DFT results

Task: estimate the transition-state theory on optB88-vdW//r2SCAN+rVV10 result for the reaction O-H* + MoOF4 → O-MoF4(OH)* on amorphous Ta2O5 with 4.7 OH per nm² (1.27 nm² cell, gas at 10 Pa) (remark: r2SCAN+rVV10 missed its lab check on sticking probabilities; a lower path may exist; a proton moves first, over the path's highest saddle; includes a surface proton's move; one patch of a glass that a learned potential made; other bonds change too; the slab has a lower form).
Answer: log10 of the rate constant of the reaction from the adsorbed state in s⁻¹ (250 °C) 10.5

Q: What does transition-state theory on rev-vdW-DF2//r2SCAN+rVV10 give for the reaction O-H* + MoO2Br2 → O-MoO2Br* + HBr at a full inhibitor layer of aniline (bound by aniline + OH* → C6H6N* + H2O; 4.5 per nm²), less one molecule per cell, on non-crystalline Al2O3 with 7.2 surface OH groups per square nanometer (supercell area 1.11 nm², p_gas = 10 Pa) (remark: not checked against measurements; from a constrained structure, not a true saddle; one patch of a glass that a learned potential made; the products lie above the transition state; the slab has a lower form; with estimated vibrations)?
A: The log10 of the rate constant of the reaction from the adsorbed state in s⁻¹ (400 °C) is 4.7.

Q: What does transition-state theory on rev-vdW-DF2//r2SCAN+rVV10 give for the reaction [C2H3O2]* + Ru(dmbd)(CO)3 → [C2H3O2]Ru(dmbd)(CO)2* + CO (Ru(dmbd)(CO)3 = tricarbonyl(2,3-dimethylbutadiene)ruthenium) at a full inhibitor layer of acetic acid (bound by AcOH → C2H3O2* + ½ H2; 7.6 per nm²), less one molecule per cell, on bare Ru(0001) surface (supercell area 1.57 nm², p_gas = 10 Pa) (remark: not checked against measurements; from a constrained structure, not a true saddle; the true top may be higher; with estimated vibrations)?
A: The log10 of the rate constant of the reaction from the adsorbed state in s⁻¹ (250 °C) is -13.1.

Q: What does transition-state theory on optB88-vdW//r2SCAN+rVV10 give for the reaction Ru(tmm)(CO)3 → Ru(tmm)(CO)2* + CO (Ru(tmm)(CO)3 = tricarbonyl(trimethylenemethane)ruthenium) at a full inhibitor layer of acetylacetone (enol) (bound by Hacac + OH* → C5H7O2* + H2O; 2.8 per nm²), less one molecule per cell, on w-CoO(0001) with a bridging OH density of 5.7 × 10¹⁴ cm⁻² (Co native oxide model) (supercell area 1.40 nm², p_gas = 10 Pa) (remark: not checked against measurements; from a constrained structure, not a true saddle; this method nearly closes the oxide's gap; with estimated vibrations)?
A: The log10 of the rate constant of the reaction from the adsorbed state in s⁻¹ (250 °C) is -2.6.

Task: estimate the transition-state theory on ωB97M-V//r2SCAN+rVV10 result for the reaction GeH4 → GeH3* + H* (opening one of the surface's Si-Si bonds) on H–Si(110) (every top-layer Si singly H-terminated) (supercell area 1.25 nm², p_gas = 10 Pa) (remark: r2SCAN+rVV10 missed its lab check on sticking probabilities; with estimated vibrations).
Answer: log10 of the rate constant of the reaction from the adsorbed state in s⁻¹ (250 °C) -15.6

Q: What does transition-state theory on rev-vdW-DF2//r2SCAN+rVV10 give for the reaction O-H* + Mo(C6H6)2 → O-Mo(C6H6)(C6H6·H)* on hydroxylated ZrO2(-111) in the monoclinic phase, with 4.5 bridging OH/nm² (supercell area 1.33 nm², p_gas = 10 Pa) (remark: this method missed its lab check on sticking probabilities; a lower path may exist; from a constrained structure, not a true saddle; with estimated vibrations)?
A: The log10 of the rate constant of the reaction from the adsorbed state in s⁻¹ (250 °C) is -13.8.

Task: estimate the transition-state theory on rev-vdW-DF2//r2SCAN+rVV10 result for the reaction N-H* + Ru(tmm)(CO)3 → N-Ru(CO)3(tmm·H)* (Ru(tmm)(CO)3 = tricarbonyl(trimethylenemethane)ruthenium) at a full inhibitor layer of 1,2,4-triazole (bound by triazole + NH2* → C2H2N3* + NH3; 3.4 per nm²), less one molecule per cell, on amorphous Si3N4 surface with 4.3 NH2 nm⁻² and 4.3 NH nm⁻² (supercell area 1.16 nm², p_gas = 10 Pa) (remark: not checked against measurements; its edge-sharing tetrahedra may be unusually reactive; one patch of a glass that a learned potential made; the slab has a lower form; with estimated vibrations).
Answer: log10 of the rate constant of the reaction from the adsorbed state in s⁻¹ (250 °C) -4.5

Task: estimate the transition-state theory on rev-vdW-DF2//r2SCAN+rVV10 result for the reaction [C2H5S]* + HfCl4 → Cl* + [C2H5S]HfCl3* at a full inhibitor layer of diethyl sulfide (bound by Et2S → C2H5S* + C2H5*; 2.7 per nm²) on bare W(110) surface (supercell area 1.48 nm², p_gas = 10 Pa) (remark: not checked against measurements; an unconfirmed saddle; with estimated vibrations).
Answer: log10 of the rate constant of the reaction from the adsorbed state in s⁻¹ (250 °C) 11.1

Task: estimate the transition-state theory on HSE06-D3(BJ)//r2SCAN+rVV10 result for the reaction MoCl5 → MoCl4* + Cl* at a full inhibitor layer of 3-hexyne (bound by hexyne + H* → C6H11*; 2.7 per nm²) on non-crystalline TiO2 with 4.1 surface OH groups per square nanometer (supercell area 1.46 nm², p_gas = 10 Pa) (remark: not checked against measurements; from a constrained structure, not a true saddle; its electronic state is in doubt; one patch of a glass that a learned potential made; with estimated vibrations).
Answer: log10 of the rate constant of the reaction from the adsorbed state in s⁻¹ (400 °C) 3.7

Q: What does transition-state theory on optB88-vdW//r2SCAN+rVV10 give for the reaction [C4H9S]* + HfCl4 → Cl* + [C4H9S]HfCl3 at a full inhibitor layer of butanethiol (bound by BuSH → C4H9S* + ½ H2; 6.1 per nm²) on bare Cu(111) surface (supercell area 1.48 nm², p_gas = 10 Pa) (remark: not checked against measurements; from a constrained structure, not a true saddle; with estimated vibrations)?
A: The log10 of the rate constant of the reaction from the adsorbed state in s⁻¹ (250 °C) is -24.9.

Task: estimate the transition-state theory on rev-vdW-DF2//r2SCAN+rVV10 result for the reaction Ru(tmm)(CO)3 → Ru(tmm)(CO)2* + CO (Ru(tmm)(CO)3 = tricarbonyl(trimethylenemethane)ruthenium) on amorphous MoO3 with 4.1 OH/nm² (model of the native oxide on Mo) (supercell area 1.46 nm², p_gas = 10 Pa) (remark: this method missed its lab check on sticking probabilities; a lower path may exist; its electronic state is in doubt; may be too low, as electrons probably enter the slab's coarsely sampled conduction band; one patch of a glass that a learned potential made; with estimated vibrations).
Answer: log10 of the rate constant of the reaction from the adsorbed state in s⁻¹ (250 °C) -4.4

Q: What does transition-state theory on optB88-vdW//r2SCAN+rVV10 give for the reaction O-H* + MoCp2H2 → O-MoH(C5H5)2* + H2 (MoCp2H2 = bis(cyclopentadienyl)dihydridomolybdenum) at a full inhibitor layer of (dimethylamino)trimethylsilane (bound by SiMe3(NMe2) + H* → SiC3H9* + C2H7N; 2.8 per nm²) on amorphous SiO2 with 4.1 OH per nm² (1.45 nm² cell, gas at 10 Pa) (remark: not checked against measurements; from a constrained structure, not a true saddle; one patch of a glass that a learned potential made; the slab has a lower form; with estimated vibrations)?
A: The log10 of the rate constant of the reaction from the adsorbed state in s⁻¹ (250 °C) is -21.1.

Q: What does transition-state theory on optB88-vdW//r2SCAN+rVV10 give for the reaction AlMe2(OiPr) → AlMe2* + OiPr* (AlMe2(OiPr) = isopropoxodimethylaluminium) on clean (100)-oriented TiN surface (supercell area 1.16 nm², p_gas = 10 Pa) (remark: r2SCAN+rVV10 missed its lab check on sticking probabilities; with estimated vibrations)?
A: The log10 of the rate constant of the reaction from the adsorbed state in s⁻¹ (250 °C) is -6.7.

Task: estimate the transition-state theory on ωB97M-V//r2SCAN+rVV10 result for the reaction O-H* + HfCp(NMe2)3 → O-Hf(C5H5)(NMe2)2* + HNMe2 (HfCp(NMe2)3 = (cyclopentadienyl)tris(dimethylamido)hafnium) at a full inhibitor layer of butylphosphonic acid (bound by BuPO3H2 + OH* → PC4H10O3* + H2O; 3.3 per nm²), less one molecule per cell, on non-crystalline HfO2 with 6.7 surface OH groups per square nanometer (supercell area 1.19 nm², p_gas = 10 Pa) (remark: not checked against measurements; from a constrained structure, not a true saddle; one patch of a glass that a learned potential made; with estimated vibrations).
Answer: log10 of the rate constant of the reaction from the adsorbed state in s⁻¹ (250 °C) 9.1 and log10 of the reaction probability per collision (250 °C) -0.1

Q: What does transition-state theory on rev-vdW-DF2//r2SCAN+rVV10 give for the reaction Hf(NMe2)4 → Hf(NMe2)3* + NMe2* (Hf(NMe2)4 = tetrakis(dimethylamido)hafnium) on bare Mo(110) (1.12 nm² cell, gas at 10 Pa) (remark: this method missed its lab check on sticking probabilities; a higher saddle may lie on the way; with estimated vibrations)?
A: The log10 of the rate constant of the reaction from the adsorbed state in s⁻¹ (250 °C) is 8.2.

Task: estimate the transition-state theory on optB88-vdW//r2SCAN+rVV10 result for the reaction TiCl4 → TiCl3* + Cl* on model Ru native oxide: disordered RuO2 overlayer on Ru(0001), 3.8 OH per nm² (supercell area 1.57 nm², p_gas = 10 Pa) (remark: r2SCAN+rVV10 missed its lab check on sticking probabilities; a lower path may exist; a structure isn't fully relaxed; its electronic state is in doubt; one patch of a glass that a learned potential made; the reference surface relaxed to a lower form).
Answer: log10 of the rate constant of the reaction from the adsorbed state in s⁻¹ (250 °C) 4.6

Task: estimate the transition-state theory on optB88-vdW//r2SCAN+rVV10 result for the reaction Ge-H* + HfCl4 → Ge-HfCl3* + HCl on Si0.5Ge0.5(100)-(2×1):H (1 H per dimer atom) (supercell area 1.22 nm², p_gas = 10 Pa) (remark: r2SCAN+rVV10 missed its lab check on sticking probabilities; one random arrangement of the alloy; with estimated vibrations).
Answer: log10 of the rate constant of the reaction from the adsorbed state in s⁻¹ (250 °C) -0.4